DFT results

## cubic Nb (space group Im-3m, no. 229), substitutional S impurity (S_Nb)
DFT (PBEsol) results
remark: this method makes the host too soft in shear; this method missed its lab check
(dE_f/dε_∥)_min over orientations, (110) biaxial strain, tension positive: -19 meV/%
upper bound over defect orientations of the formation energy change per unit tensile biaxial strain in the (110) plane: 63 meV/%
dE_f/dε (uniaxial stress ∥ [100], tensile ε > 0): 14 meV/%